Relaxed structures from a DFT study of an adlayer of MoCp on Si-terminated Mo5Si3(110)

They can include metastable forms and reference structures, such as a clean host or a free molecule. Learned potentials proposed many of the starting structures, and made any amorphous part.

A slab (C25H25Mo55Si40), relaxed in rev-vdW-DF2 with the first 35 atoms held:
145
Lattice="14.0363 0 0 -6.6495 11.9353 0 0 0 27.5" pbc="T T F"
Si 1.071 0.597 6
Si 3.213 1.79 6
Si 5.356 2.984 6
Si 7.498 4.177 6
Si 9.64 5.371 6
Si -2.254 6.564 6
Si -0.111 7.758 6
Si 2.031 8.951 6
Si 4.173 10.145 6
Si 6.316 11.339 6
Mo 5.286 0.589 7.01
Mo 10.893 0.604 7.01
Mo 1.141 2.991 7.01
Mo 9.571 2.977 7.01
Mo -0.181 5.364 7.01
Mo 5.425 5.378 7.01
Mo -4.326 7.765 7.01
Mo 4.104 7.751 7.01
Mo -5.648 10.138 7.01
Mo -0.042 10.152 7.01
Si 8.089 0.597 7.129
Si -1.662 2.984 7.129
Si 2.622 5.371 7.129
Si 6.907 7.758 7.129
Si -2.845 10.145 7.129
Mo 2.634 0.311 8.058
Mo -0.491 0.882 8.058
Mo 6.918 2.699 8.058
Mo 3.793 3.269 8.058
Mo -2.833 5.086 8.058
Mo 8.078 5.656 8.058
Mo 1.451 7.473 8.058
Mo -1.674 8.043 8.058
Mo 5.736 9.86 8.058
Mo 2.611 10.43 8.058
Mo 7.042 0 9.428
Mo 9.152 1.184 9.423
Si 4.849 1.392 9.37
Si 1.602 2.174 9.377
Mo 11.315 2.411 9.419
Mo -0.6 3.579 9.418
Si 9.127 3.798 9.384
Si 5.87 4.58 9.367
Mo 1.565 4.789 9.424
Mo 3.678 5.972 9.412
Si -0.625 6.167 9.379
Si -3.871 6.952 9.384
Mo 5.854 7.167 9.426
Mo 7.975 8.336 9.417
Si 3.642 8.566 9.39
Si 0.408 9.337 9.385
Mo -3.898 9.566 9.439
Mo -1.79 10.736 9.439
Si 7.937 10.933 9.371
Si 4.692 11.744 9.363
Mo -0.49 0.882 10.726
Mo 6.918 2.705 10.724
Mo 3.805 3.264 10.729
Mo -1.674 8.03 10.749
Mo 5.726 9.87 10.727
Mo 2.654 0.283 10.766
Mo -2.819 5.099 10.772
Mo 8.073 5.658 10.771
Mo 1.448 7.468 10.766
Mo 2.61 10.456 10.773
Mo 5.267 0.571 11.732
Mo 10.869 0.583 11.719
Mo 1.124 3.047 11.707
Mo 9.622 2.974 11.73
Mo 5.481 5.385 11.74
Mo 4.12 7.712 11.733
Mo 9.668 7.78 11.733
Mo -5.617 10.163 11.734
Mo -0.011 10.196 11.74
Si 8.049 0.688 11.793
Si -1.624 2.917 11.763
Si 2.721 5.313 11.757
Mo -0.173 5.376 11.773
Si 6.891 7.863 11.771
Si -2.796 10.076 11.839
Si 1.004 0.704 12.817
Si 3.177 1.897 12.829
Si 5.367 2.969 12.8
Si 6.324 11.337 12.797
Si 7.535 4.063 12.871
Si -2.291 6.64 12.892
Si -0.168 7.855 12.857
Si 4.233 10.094 12.867
Si 9.645 5.385 12.956
Si 2.06 8.909 12.951
Mo -2.352 4.246 13.637
Mo 7.548 6.424 13.609
Mo 1.829 6.584 13.599
Mo 2.168 11.219 13.632
Mo -3.637 11.541 13.644
H 10.464 1.695 14.478
H -0.913 1.816 14.783
H 3.852 4.712 14.82
H 6.333 0.294 14.942
H 1.301 3.951 14.921
H 5.619 8.349 14.862
H 8.191 9.016 14.918
C 10.996 2.497 14.969
C 12.409 2.575 15.104
C 1.664 4.93 15.218
C 3.027 5.34 15.155
C 6.425 7.694 15.19
C 7.8 8.06 15.234
H 8.478 1.828 15.265
C 0.653 11.876 15.271
C 8.459 0.753 15.417
H -3.762 9.047 15.358
H -1.464 10.378 15.392
C 10.429 3.69 15.504
H 9.372 3.924 15.538
H 0.376 9.657 15.477
C -3.67 10.118 15.502
C 1.026 10.526 15.531
C -2.438 10.83 15.519
C 0.886 6.05 15.645
C 6.323 6.327 15.591
C 3.092 6.709 15.559
H 3.979 7.325 15.627
C 3.923 0.279 15.696
C -1.323 3.808 15.745
H 5.423 5.734 15.688
C 8.552 6.924 15.658
H -5.792 10.856 15.709
C -4.726 11.063 15.667
C 2.509 0.421 15.795
H 4.639 1.094 15.765
H -0.191 6.097 15.757
H 9.63 6.879 15.787
C 2.904 11.842 15.775
C 7.631 5.862 15.898
C 1.775 7.135 15.882
C 2.415 10.509 15.857
H 10.574 0.21 15.981
H 1.97 1.352 15.954
C 11.496 4.502 15.99
H -0.343 4.116 16.07
H 3.012 9.64 16.119
H 7.861 4.874 16.283
H 1.491 8.102 16.274
H -2.639 5.465 16.484

A slab (C25H25Mo55Si40), relaxed in rev-vdW-DF2 with the first 35 atoms held:
145
Lattice="14.0363 0 0 -6.6495 11.9353 0 0 0 27.5" pbc="T T F"
Si 1.071 0.597 6
Si 3.213 1.79 6
Si 5.356 2.984 6
Si 7.498 4.177 6
Si 9.64 5.371 6
Si -2.254 6.564 6
Si -0.111 7.758 6
Si 2.031 8.951 6
Si 4.173 10.145 6
Si 6.316 11.339 6
Mo 5.286 0.589 7.01
Mo 10.893 0.604 7.01
Mo 1.141 2.991 7.01
Mo 9.571 2.977 7.01
Mo -0.181 5.364 7.01
Mo 5.425 5.378 7.01
Mo -4.326 7.765 7.01
Mo 4.104 7.751 7.01
Mo -5.648 10.138 7.01
Mo -0.042 10.152 7.01
Si 8.089 0.597 7.129
Si -1.662 2.984 7.129
Si 2.622 5.371 7.129
Si 6.907 7.758 7.129
Si -2.845 10.145 7.129
Mo 2.634 0.311 8.058
Mo -0.491 0.882 8.058
Mo 6.918 2.699 8.058
Mo 3.793 3.269 8.058
Mo -2.833 5.086 8.058
Mo 8.078 5.656 8.058
Mo 1.451 7.473 8.058
Mo -1.674 8.043 8.058
Mo 5.736 9.86 8.058
Mo 2.611 10.43 8.058
Mo 7.042 0 9.428
Mo 9.153 1.184 9.422
Si 4.848 1.392 9.37
Si 1.602 2.173 9.377
Mo 11.315 2.411 9.419
Mo -0.6 3.578 9.417
Si 9.127 3.797 9.386
Si 5.869 4.579 9.368
Mo 1.564 4.788 9.425
Mo 3.678 5.972 9.411
Si -0.626 6.166 9.378
Si -3.873 6.952 9.385
Mo 5.854 7.166 9.426
Mo 7.974 8.336 9.415
Si 3.64 8.565 9.39
Si 0.407 9.337 9.383
Mo -3.898 9.566 9.44
Mo -1.79 10.736 9.438
Si 7.936 10.933 9.371
Si 4.691 11.743 9.362
Mo 13.544 0.881 10.726
Mo 6.917 2.705 10.725
Mo 3.804 3.26 10.732
Mo -1.677 8.028 10.748
Mo 5.721 9.87 10.727
Mo 2.652 0.283 10.768
Mo -2.821 5.099 10.771
Mo 8.071 5.657 10.771
Mo 1.446 7.468 10.766
Mo 2.608 10.454 10.773
Mo 5.268 0.568 11.73
Mo 10.866 0.589 11.715
Mo 1.124 3.046 11.707
Mo 9.626 2.975 11.737
Mo 5.485 5.38 11.743
Mo 4.122 7.712 11.731
Mo 9.665 7.786 11.732
Mo -5.619 10.168 11.736
Mo -0.007 10.192 11.74
Si 8.055 0.69 11.79
Si -1.622 2.917 11.764
Si 2.727 5.314 11.754
Mo -0.174 5.377 11.773
Si 6.894 7.868 11.767
Si -2.791 10.078 11.839
Si 0.996 0.709 12.82
Si 3.179 1.887 12.834
Si 5.367 2.964 12.802
Si 6.32 11.334 12.793
Si 7.537 4.057 12.874
Si -2.297 6.641 12.89
Si -0.174 7.853 12.856
Si 4.221 10.103 12.868
Si 9.632 5.399 12.958
Si 2.063 8.894 12.951
Mo 11.667 4.246 13.632
Mo 7.52 6.421 13.607
Mo 1.815 6.566 13.598
Mo 2.138 11.207 13.632
Mo -3.653 11.527 13.645
H 10.138 1.909 14.55
H 12.799 1.635 14.703
H 3.873 4.73 14.805
H 5.564 8.347 14.828
H 6.231 0.164 14.879
H 1.359 3.889 14.851
H 8.136 9.008 14.932
C 10.807 2.623 15.006
C 12.222 2.489 15.059
C 3.029 5.328 15.146
C 1.681 4.873 15.18
C 6.364 7.69 15.167
C 7.738 8.052 15.241
C 0.558 11.796 15.236
H 8.281 1.805 15.264
H -3.859 9.018 15.326
C 8.319 0.728 15.406
H 0.376 9.572 15.438
H -1.533 10.284 15.421
C -3.746 10.085 15.486
C 0.988 10.467 15.507
C -2.497 10.764 15.53
C 10.456 3.882 15.571
H 5.352 5.731 15.644
C 0.859 5.954 15.62
C 6.252 6.322 15.562
C 3.043 6.689 15.58
C -4.78 11.053 15.646
C 3.897 0.218 15.718
C -1.293 3.661 15.673
H 9.45 4.264 15.68
H -0.22 5.956 15.715
C 8.479 6.914 15.678
H 3.908 7.333 15.677
H -5.851 10.874 15.668
C 2.485 0.395 15.798
H 4.631 1.014 15.811
H 9.555 6.867 15.835
C 2.797 11.871 15.787
H -0.256 3.826 15.923
C 7.55 5.853 15.895
C 1.708 7.063 15.893
C 2.37 10.515 15.863
H 10.447 0.293 16.006
H 1.968 1.337 15.959
C -2.377 4.527 15.985
H 2.997 9.672 16.14
H 7.761 4.86 16.279
H 1.39 8.015 16.303
H -2.31 5.494 16.479

A slab (C30H30Mo56Si40), relaxed in rev-vdW-DF2 with the first 35 atoms held:
156
Lattice="14.0363 0 0 -6.6495 11.9353 0 0 0 27.5" pbc="T T F"
Si 1.071 0.597 6
Si 3.213 1.79 6
Si 5.356 2.984 6
Si 7.498 4.177 6
Si 9.64 5.371 6
Si -2.254 6.564 6
Si -0.111 7.758 6
Si 2.031 8.951 6
Si 4.173 10.145 6
Si 6.316 11.339 6
Mo 5.286 0.589 7.01
Mo 10.893 0.604 7.01
Mo 1.141 2.991 7.01
Mo 9.571 2.977 7.01
Mo -0.181 5.364 7.01
Mo 5.425 5.378 7.01
Mo -4.326 7.765 7.01
Mo 4.104 7.751 7.01
Mo -5.648 10.138 7.01
Mo -0.042 10.152 7.01
Si 8.089 0.597 7.129
Si -1.662 2.984 7.129
Si 2.622 5.371 7.129
Si 6.907 7.758 7.129
Si -2.845 10.145 7.129
Mo 2.634 0.311 8.058
Mo -0.491 0.882 8.058
Mo 6.918 2.699 8.058
Mo 3.793 3.269 8.058
Mo -2.833 5.086 8.058
Mo 8.078 5.656 8.058
Mo 1.451 7.473 8.058
Mo -1.674 8.043 8.058
Mo 5.736 9.86 8.058
Mo 2.611 10.43 8.058
Mo 7.037 0.003 9.428
Mo 9.144 1.175 9.446
Si 4.838 1.395 9.376
Si 1.594 2.17 9.368
Mo 11.304 2.403 9.418
Mo -0.613 3.567 9.427
Si 9.109 3.789 9.394
Si 5.875 4.579 9.377
Mo 1.551 4.776 9.398
Mo 3.677 5.961 9.421
Si -0.633 6.154 9.386
Si -3.863 6.941 9.376
Mo 5.852 7.165 9.402
Mo 7.969 8.324 9.414
Si 3.643 8.564 9.385
Si 0.406 9.339 9.381
Mo -3.902 9.548 9.418
Mo -1.795 10.739 9.429
Si 7.944 10.931 9.367
Si 4.698 11.743 9.373
Mo -0.479 0.869 10.739
Mo 3.778 3.27 10.742
Mo -1.651 8.032 10.75
Mo 5.749 9.845 10.714
Mo 2.645 0.296 10.766
Mo 6.908 2.705 10.756
Mo 11.201 5.065 10.774
Mo 8.077 5.641 10.793
Mo 1.438 7.461 10.753
Mo 2.592 10.457 10.762
Mo 5.263 0.573 11.74
Mo 10.865 0.565 11.742
Mo 1.098 2.988 11.697
Si 2.598 5.28 11.724
Mo 5.461 5.379 11.75
Mo 4.063 7.691 11.715
Mo 9.654 7.738 11.691
Mo -5.613 10.142 11.709
Mo -0.034 10.195 11.73
Si 8.015 0.664 11.832
Si 12.377 2.869 11.784
Mo 9.611 2.951 11.758
Mo -0.195 5.32 11.773
Si 6.854 7.776 11.792
Si -2.825 10.047 11.781
Si 3.146 1.878 12.823
Si 5.302 2.998 12.814
Si -2.317 6.661 12.832
Si 4.262 10.028 12.788
Si 6.325 11.325 12.788
Si 1.036 0.623 12.89
Si 7.536 4.06 12.852
Si -0.131 7.791 12.88
Si 2.004 8.962 12.945
Si 9.601 5.362 13.006
Mo -2.315 4.325 13.618
Mo 1.97 6.63 13.624
Mo -3.485 11.495 13.614
H 4.332 5.5 13.712
Mo 2.336 11.243 13.652
Mo 7.518 6.492 13.815
H 8.704 9.251 14.114
Mo 5.798 4.58 14.659
C 3.778 5.661 14.75
C 8.267 8.474 14.733
H 6.105 9.022 14.684
H 2.407 3.884 14.836
H -1 10.182 14.782
H 12.737 1.786 14.898
H 0.33 3.892 14.927
H -3.241 8.809 14.947
C 6.884 8.345 15.035
H 6.657 1.847 15.114
C 2.58 4.93 15.083
H 4.291 7.823 15.068
C -1.949 10.575 15.142
H 8.743 1.793 15.221
C 12.453 2.793 15.202
C -0.707 3.915 15.229
C 3.596 7.007 15.225
C -3.158 9.845 15.237
H -4.005 7.208 15.328
H 11.129 0.498 15.417
C 8.889 0.745 15.45
C 8.969 7.423 15.38
C 10.142 0.063 15.515
C -2.222 11.907 15.535
H 5.142 0.77 15.572
C 11.162 3.239 15.616
C -1.46 5.058 15.641
C 1.206 11.719 15.633
H 4.065 2.436 15.734
H 10.284 2.625 15.739
C 6.312 2.662 15.735
H -1.09 6.076 15.732
C 3.223 10.616 15.742
C -4.181 10.723 15.712
H 0.144 11.897 15.667
C 1.742 5.788 15.844
C 1.808 10.445 15.789
C 3.054 0.069 15.904
C 11.239 4.631 15.893
C 2.371 7.061 15.939
C 6.73 7.217 15.904
H 1.256 9.523 15.934
H 3.973 9.843 15.882
H -5.216 10.474 15.919
C 4.95 2.956 16.078
C 8.034 6.666 16.113
H 2.539 0.949 16.281
H 8.224 3.673 16.33
H 10.428 5.252 16.259
H 0.818 5.511 16.334
C 7.139 3.635 16.374
H 5.817 6.95 16.423
H 1.993 7.904 16.506
H 8.298 5.821 16.735
C 4.955 4.1 16.91
C 6.294 4.498 17.116
H 4.077 4.595 17.318
H 6.6 5.326 17.745

A slab (C30H30Mo56Si40), relaxed in rev-vdW-DF2 with the first 35 atoms held:
156
Lattice="14.0363 0 0 -6.6495 11.9353 0 0 0 27.5" pbc="T T F"
Si 1.071 0.597 6
Si 3.213 1.79 6
Si 5.356 2.984 6
Si 7.498 4.177 6
Si 9.64 5.371 6
Si -2.254 6.564 6
Si -0.111 7.758 6
Si 2.031 8.951 6
Si 4.173 10.145 6
Si 6.316 11.339 6
Mo 5.286 0.589 7.01
Mo 10.893 0.604 7.01
Mo 1.141 2.991 7.01
Mo 9.571 2.977 7.01
Mo -0.181 5.364 7.01
Mo 5.425 5.378 7.01
Mo -4.326 7.765 7.01
Mo 4.104 7.751 7.01
Mo -5.648 10.138 7.01
Mo -0.042 10.152 7.01
Si 8.089 0.597 7.129
Si -1.662 2.984 7.129
Si 2.622 5.371 7.129
Si 6.907 7.758 7.129
Si -2.845 10.145 7.129
Mo 2.634 0.311 8.058
Mo -0.491 0.882 8.058
Mo 6.918 2.699 8.058
Mo 3.793 3.269 8.058
Mo -2.833 5.086 8.058
Mo 8.078 5.656 8.058
Mo 1.451 7.473 8.058
Mo -1.674 8.043 8.058
Mo 5.736 9.86 8.058
Mo 2.611 10.43 8.058
Mo 7.037 0.004 9.427
Mo 9.144 1.176 9.447
Si 4.838 1.396 9.377
Si 1.596 2.171 9.368
Mo 11.305 2.404 9.418
Mo -0.613 3.567 9.428
Si 9.109 3.789 9.395
Si 5.875 4.579 9.377
Mo 1.551 4.777 9.398
Mo 3.677 5.961 9.423
Si -0.633 6.154 9.385
Si -3.862 6.941 9.375
Mo 5.851 7.166 9.402
Mo 7.969 8.325 9.414
Si 3.644 8.565 9.384
Si 0.407 9.34 9.381
Mo -3.902 9.548 9.416
Mo -1.794 10.74 9.428
Si 7.944 10.932 9.367
Si 4.697 11.744 9.373
Mo -0.478 0.87 10.739
Mo 3.779 3.272 10.743
Mo -1.648 8.032 10.748
Mo 5.75 9.847 10.713
Mo 2.645 0.297 10.766
Mo 6.908 2.708 10.759
Mo 11.202 5.064 10.774
Mo 8.078 5.643 10.793
Mo 1.44 7.461 10.754
Mo 2.592 10.457 10.762
Mo 5.262 0.576 11.74
Mo 10.866 0.565 11.743
Mo 1.098 2.987 11.697
Si 2.596 5.28 11.727
Mo 4.061 7.694 11.716
Mo 9.655 7.738 11.688
Mo -5.612 10.142 11.708
Mo -0.035 10.197 11.728
Si 8.013 0.666 11.831
Si 12.376 2.87 11.787
Mo 9.611 2.953 11.759
Mo -0.194 5.321 11.772
Mo 5.462 5.381 11.751
Si 6.853 7.777 11.79
Si -2.825 10.044 11.776
Si 3.146 1.881 12.823
Si 5.303 3.002 12.82
Si -2.315 6.663 12.829
Si 4.264 10.028 12.787
Si 6.327 11.327 12.787
Si 1.039 0.621 12.893
Si 7.537 4.067 12.854
Si -0.128 7.792 12.879
Si 2.002 8.972 12.95
Si 9.603 5.365 13.007
Mo -2.312 4.331 13.621
Mo 1.977 6.638 13.626
Mo -3.475 11.495 13.608
H 4.342 5.518 13.716
Mo 2.347 11.256 13.652
Mo 7.524 6.505 13.817
H 8.72 9.273 14.107
Mo 5.806 4.593 14.663
C 8.28 8.495 14.723
H 6.118 9.046 14.676
H -0.963 10.204 14.748
H 2.424 3.895 14.839
C 3.788 5.677 14.754
H 12.753 1.81 14.925
H 0.339 3.919 14.917
C 6.897 8.369 15.028
H -3.192 8.813 14.965
H 6.686 1.868 15.139
C 2.593 4.941 15.086
H 4.293 7.842 15.072
C -1.909 10.592 15.117
H 8.765 1.821 15.195
C -1.57 2.819 15.219
C -0.696 3.943 15.226
C 3.601 7.023 15.228
C -3.112 9.854 15.24
H -3.994 7.228 15.316
H 11.157 0.539 15.368
C 8.917 0.775 15.435
C 8.982 7.445 15.372
C 10.174 0.1 15.488
H 5.171 0.797 15.502
C -2.187 11.927 15.5
C 11.178 3.265 15.636
C -1.449 5.089 15.631
C 1.242 11.747 15.646
H -1.079 6.108 15.71
C -4.133 10.729 15.723
C 3.266 10.655 15.735
H 0.18 11.919 15.7
H 4.088 2.444 15.762
C 6.334 2.685 15.754
H 10.303 2.65 15.777
C 1.752 5.796 15.846
C 1.853 10.478 15.806
C 3.095 0.081 15.894
C 11.253 4.662 15.896
C 2.374 7.072 15.941
C 6.744 7.247 15.903
H 4.022 9.887 15.872
H -5.162 10.473 15.949
H 1.308 9.556 15.972
C 4.971 2.972 16.099
C 8.047 6.694 16.112
H 2.579 0.961 16.269
H 8.241 3.712 16.335
H 10.443 5.285 16.26
H 0.828 5.517 16.335
C 7.157 3.668 16.382
H 5.83 6.984 16.423
H 1.991 7.914 16.505
H 8.312 5.854 16.739
C 4.972 4.124 16.92
C 6.307 4.532 17.12
H 4.091 4.616 17.325
H 6.61 5.367 17.742

A slab (C30H30Mo56Si40), relaxed in rev-vdW-DF2 with the first 35 atoms held:
156
Lattice="14.0363 0 0 -6.6495 11.9353 0 0 0 27.5" pbc="T T F"
Si 1.071 0.597 6
Si 3.213 1.79 6
Si 5.356 2.984 6
Si 7.498 4.177 6
Si 9.64 5.371 6
Si -2.254 6.564 6
Si -0.111 7.758 6
Si 2.031 8.951 6
Si 4.173 10.145 6
Si 6.316 11.339 6
Mo 5.286 0.589 7.01
Mo 10.893 0.604 7.01
Mo 1.141 2.991 7.01
Mo 9.571 2.977 7.01
Mo -0.181 5.364 7.01
Mo 5.425 5.378 7.01
Mo -4.326 7.765 7.01
Mo 4.104 7.751 7.01
Mo -5.648 10.138 7.01
Mo -0.042 10.152 7.01
Si 8.089 0.597 7.129
Si -1.662 2.984 7.129
Si 2.622 5.371 7.129
Si 6.907 7.758 7.129
Si -2.845 10.145 7.129
Mo 2.634 0.311 8.058
Mo -0.491 0.882 8.058
Mo 6.918 2.699 8.058
Mo 3.793 3.269 8.058
Mo -2.833 5.086 8.058
Mo 8.078 5.656 8.058
Mo 1.451 7.473 8.058
Mo -1.674 8.043 8.058
Mo 5.736 9.86 8.058
Mo 2.611 10.43 8.058
Mo 7.04 0.001 9.441
Si 4.838 1.387 9.371
Si 1.584 2.169 9.379
Mo 11.305 2.391 9.412
Mo -0.609 3.554 9.419
Si 9.105 3.79 9.384
Si 5.875 4.58 9.378
Mo 1.548 4.779 9.395
Mo 3.679 5.964 9.416
Si -0.639 6.159 9.369
Si -3.868 6.963 9.368
Mo 5.851 7.175 9.403
Mo 7.966 8.334 9.422
Si 3.647 8.572 9.385
Si 0.411 9.338 9.385
Mo -3.904 9.558 9.406
Mo -1.79 10.741 9.43
Si -6.095 10.955 9.378
Si 4.693 11.742 9.383
Mo 9.14 1.177 9.453
Mo 3.784 3.258 10.728
Mo 11.186 5.082 10.74
Mo 5.756 9.864 10.734
Mo 2.646 0.322 10.773
Mo 13.535 0.875 10.774
Mo 6.911 2.689 10.752
Mo 8.068 5.66 10.777
Mo 1.445 7.457 10.754
Mo -1.651 8.031 10.754
Mo 2.592 10.464 10.767
Mo 9.591 2.933 11.736
Mo 1.068 2.962 11.73
Si 2.61 5.252 11.713
Mo -0.164 5.358 11.715
Mo 5.457 5.403 11.743
Mo 4.076 7.698 11.707
Mo 9.676 7.734 11.7
Mo -5.593 10.134 11.699
Mo -0.045 10.161 11.745
Mo 5.251 0.579 11.755
Mo 10.877 0.628 11.76
Si 12.318 3.042 11.762
Si 6.866 7.783 11.807
Si -2.838 10.031 11.763
Si 8.013 0.641 11.864
Si 3.16 1.885 12.834
Si 5.306 3.02 12.79
Si 7.549 4.062 12.819
Si -2.265 6.555 12.799
Si 4.237 10.05 12.776
Si 9.658 5.303 12.872
Si -0.12 7.738 12.904
Si 2.017 8.944 12.93
Si 6.36 11.294 12.859
Si 1.121 0.514 13.018
Mo -0.9 1.747 13.631
Mo 2.018 6.615 13.605
Mo -3.345 11.481 13.636
H 4.347 5.444 13.735
Mo 2.298 11.199 13.706
Mo 7.611 6.471 13.793
H 8.815 9.202 14.133
H 0.326 4.307 14.544
Mo 5.856 4.568 14.646
H -2.336 4.229 14.674
C 8.376 8.424 14.747
H 6.213 8.988 14.689
H -0.844 10.128 14.684
H 2.401 3.87 14.831
C 3.799 5.616 14.774
H -3.086 8.736 14.847
H 6.819 1.849 14.943
C -1.66 3.457 15.04
C -0.24 3.502 14.992
C 6.986 8.3 15.034
C 2.583 4.911 15.085
H 4.353 7.758 15.074
C -1.784 10.497 15.083
C 3.629 6.968 15.231
C -2.994 9.762 15.175
H -3.91 7.141 15.358
C 9.065 7.365 15.395
H 9.123 1.651 15.497
C -2.046 11.81 15.545
H 4.609 11.87 15.466
C 9.099 0.572 15.615
H 5.309 0.68 15.598
C 0.264 2.296 15.562
H 4.205 2.331 15.611
C 6.447 2.627 15.602
C 3.565 11.618 15.602
H 1.311 2.027 15.665
C 12.001 2.233 15.655
C 3.07 10.294 15.745
C -3.999 10.619 15.724
C 1.729 5.795 15.805
H 3.688 9.408 15.81
C 1.65 10.353 15.809
C 1.275 11.717 15.758
H 6.915 0.136 15.862
H 10.989 1.941 15.883
C 2.382 7.057 15.908
C 6.816 7.161 15.888
H 0.959 9.52 15.906
C 13.185 1.509 15.978
C 5.077 2.862 15.975
H -5.027 10.361 15.952
C -3.404 11.885 15.963
C 8.118 6.603 16.105
H 8.332 3.673 16.22
H 0.76 5.553 16.233
C 7.249 3.596 16.281
H 2.762 0.804 16.428
H 5.899 6.898 16.402
H 1.998 7.916 16.443
H 13.238 0.54 16.47
H 8.382 5.755 16.721
C 5.056 3.968 16.858
C 6.384 4.4 17.069
H 4.167 4.418 17.293
H 6.671 5.217 17.723

A slab (C30H30Mo56Si40), relaxed in rev-vdW-DF2 with the first 35 atoms held:
156
Lattice="14.0363 0 0 -6.6495 11.9353 0 0 0 27.5" pbc="T T F"
Si 1.071 0.597 6
Si 3.213 1.79 6
Si 5.356 2.984 6
Si 7.498 4.177 6
Si 9.64 5.371 6
Si -2.254 6.564 6
Si -0.111 7.758 6
Si 2.031 8.951 6
Si 4.173 10.145 6
Si 6.316 11.339 6
Mo 5.286 0.589 7.01
Mo 10.893 0.604 7.01
Mo 1.141 2.991 7.01
Mo 9.571 2.977 7.01
Mo -0.181 5.364 7.01
Mo 5.425 5.378 7.01
Mo -4.326 7.765 7.01
Mo 4.104 7.751 7.01
Mo -5.648 10.138 7.01
Mo -0.042 10.152 7.01
Si 8.089 0.597 7.129
Si -1.662 2.984 7.129
Si 2.622 5.371 7.129
Si 6.907 7.758 7.129
Si -2.845 10.145 7.129
Mo 2.634 0.311 8.058
Mo -0.491 0.882 8.058
Mo 6.918 2.699 8.058
Mo 3.793 3.269 8.058
Mo -2.833 5.086 8.058
Mo 8.078 5.656 8.058
Mo 1.451 7.473 8.058
Mo -1.674 8.043 8.058
Mo 5.736 9.86 8.058
Mo 2.611 10.43 8.058
Mo 9.153 1.18 9.421
Si 4.846 1.388 9.357
Si 1.583 2.175 9.38
Mo 11.318 2.39 9.414
Mo -0.602 3.562 9.41
Si 9.115 3.797 9.375
Si 5.865 4.577 9.371
Mo 1.559 4.794 9.427
Mo 3.673 5.975 9.418
Si -0.631 6.161 9.367
Si -3.869 6.968 9.37
Mo 7.963 8.335 9.449
Si 3.653 8.567 9.386
Si 0.422 9.34 9.382
Mo -3.908 9.57 9.419
Mo -1.786 10.738 9.427
Si 7.933 10.946 9.383
Si 4.689 11.741 9.407
Mo 0.394 11.934 9.414
Mo 5.86 7.17 9.453
Mo 6.909 2.683 10.718
Mo 3.785 3.271 10.701
Mo -2.827 5.087 10.735
Mo -1.67 8.045 10.716
Mo 5.745 9.845 10.726
Mo 2.637 0.304 10.756
Mo -0.481 0.87 10.757
Mo 8.052 5.703 10.751
Mo 1.462 7.468 10.771
Mo 2.614 10.429 10.765
Mo 5.229 0.601 11.719
Mo 9.606 2.92 11.688
Mo 1.092 3.025 11.716
Mo -0.16 5.405 11.733
Mo 5.445 5.404 11.735
Mo 4.081 7.671 11.742
Mo 9.682 7.762 11.729
Mo -5.556 10.115 11.737
Mo -0.028 10.207 11.715
Si 8.069 0.632 11.784
Si -1.676 3.022 11.756
Si 2.674 5.294 11.791
Si -2.8 10.062 11.792
Mo 10.906 0.592 11.868
Si 6.889 7.804 11.919
Si 7.551 4.066 12.747
Si 3.181 1.931 12.843
Si 5.316 3.039 12.763
Si 9.687 5.296 12.775
Si -2.28 6.62 12.788
Si -0.199 7.858 12.849
Si 4.239 10.003 12.815
Si 6.438 11.193 12.818
Si 1.046 0.657 12.942
Si 2.019 9.014 12.976
Mo 1.803 6.663 13.617
Mo -3.506 11.537 13.61
Mo 12.949 1.691 13.73
Mo 7.691 6.236 13.784
Mo 2.239 11.377 13.775
H 6.742 1.556 14.118
H -1.119 4.701 14.229
H -0.557 10.914 14.49
C 7.311 0.832 14.698
Mo 4.94 11.335 14.703
H 10.653 3.393 14.767
C -1.186 3.763 14.775
H 4.841 8.381 14.897
H 7.278 9.43 14.94
C 0.296 11.408 14.931
H -4.438 9.091 14.972
C 11.645 3.081 15.086
H 4.367 6.341 15.091
H 0.953 3.254 15.224
H 2.734 4.232 15.182
C -0.099 3.021 15.324
C 3.313 6.381 15.342
H -1.846 9.616 15.324
C -4.033 10.047 15.29
C 8.504 1.09 15.423
H 9.067 2.016 15.442
C 2.434 5.261 15.374
C -2.648 10.342 15.436
H -5.812 11.408 15.361
H 8.366 3.737 15.455
C 5.136 9.211 15.527
C 6.447 9.784 15.543
C -4.755 11.259 15.494
H 5.846 4.635 15.649
C 8.082 4.773 15.59
C 2.531 7.547 15.596
H 2.866 8.565 15.565
C 6.743 5.247 15.711
C 1.123 5.743 15.682
H 10.057 5.841 15.725
C 8.97 5.879 15.734
C 2.826 0.357 15.805
C 11.979 1.906 15.825
H 0.23 5.162 15.847
C 1.185 7.149 15.823
C 1.252 10.832 15.816
C -2.521 11.732 15.755
H 5.047 0.337 15.951
H 2.588 1.394 16.029
C -0.626 1.899 16.003
C 6.808 6.641 15.959
C 8.176 7.038 15.963
H 0.344 7.795 16.062
C 2.206 11.846 16.127
H 5.969 7.284 16.183
H 8.547 8.028 16.197
H 1.208 9.834 16.239
H 11.255 1.287 16.355
C 4.367 9.865 16.532
H -0.046 1.207 16.596
C 6.468 10.765 16.575
H 3.357 9.644 16.843
H 7.328 11.306 16.94
H 2.975 11.789 16.883
C 5.185 10.839 17.147
H 4.894 11.502 17.961
